Calculated properties

We ran HSE06 on Ag2CdSiO4 (Pc) and found that its computed direct band gap is 1.87 eV and its bandgap calculated with spin–orbit coupling (SOC) is 1.75 eV.